ordered In0.25Ga0.75SbSe [Cm] by HSE06+D3(BJ) => hole mass (harmonic mean over directions) 0.555 m_e, shear modulus (Hill average) 15.66 GPa, Young's modulus (Hill average) 39.57 GPa, highest zone-centre vibration of the computed cell 268.1 cm⁻¹, energy of mixing from InSbSe and GaSbSe in the Pm structure 6.476 meV/atom, Poisson's ratio (Hill average) 0.263
MgMn2NAs [Cmcm] by SevenNet-l3i5 (machine-learned potential) => bulk modulus 107 GPa
LiAg3 intermetallic [Pm-3m], in the unit cell of PtAg3 by OFR2 (remark: doubtful) => density of states within about 0.2 eV of the Fermi level 0.334 states/eV per atom, mean Fermi velocity 9.510 10⁵ m/s
SrPdRhGe2 (strontium palladium rhodium germanide) [I-4m2] by r²SCAN => resistivity times mean free path, ρλ (along c) 20.78 10⁻¹⁶ Ω m²